IrCs2Cl5F (space group I4mm) | r2SCAN+rVV10 | ab-plane hole mass: 4.4 mₑ | c-axis hole mass mh,c: 9.8 mₑ